According to r2SCAN, tetragonal VNbO₄ (space group I4₁md) (AFM stacking of FM (001) layers) has a largest spin moment on one atom of 1.643 μB.